ZrAl3 (I4/mmm, No. 139), random distribution of Al on the Zr sublattice, D023 structure, 12.0 per 100 lattice sites, or 48% of the Zr sites by PBEsol -> typical nearest-neighbour Zr–Zr separation 3.94 Å, typical dNN(Zr→Al) 2.81 Å, typical nearest-neighbour Al–Al separation 2.80 Å